Zr<sub>2</sub>TiPd<sub>4</sub>Sb<sub>4</sub> [I-42m, tetragonal]
functional: M06-SX
remark: doubtful: it includes the strain energy of another functional's geometry
ΔE<sub>mix</sub> vs. I-42m Zr<sub>3</sub>Pd<sub>4</sub>Sb<sub>4</sub> and I-42m Ti<sub>3</sub>Pd<sub>4</sub>Sb<sub>4</sub>: 7.730 meV per atom